DFT results

| compound | space group | theory | result |
|---|---|---|---|
| MoFePtNi intermetallic | P4mm | PBE | elastic constant C12 89.26 GPa; elastic constant C13 157.4 GPa; elastic constant C33 303.2 GPa; elastic constant C44 133.1 GPa; largest spin moment on one atom 2.838 μB; Poisson's ratio (Hill average) 0.285 |
| MnZnSe2 | P-3m1 | PBEsol | elastic constant C12 57.87 GPa; elastic constant C13 49.24 GPa; elastic constant C33 119.0 GPa; elastic constant C44 14.74 GPa; largest spin moment on one atom 4.055 μB; Poisson's ratio (Hill average) 0.373 |
| MnNiAlSi | F-43m | PBE | elastic constant C12 151.1 GPa; elastic constant C44 114.7 GPa; largest spin moment on one atom 0.187 μB; Poisson's ratio (Hill average) 0.301; longitudinal speed of sound in a polycrystal 7.071 km/s; transverse speed of sound in a polycrystal 3.775 km/s |